CrPd5Au6 (Immm), (001) surface, 11.9 Å film / r²SCAN (remark: not the ground state) / E$_{surf}$: 1.4 J m⁻²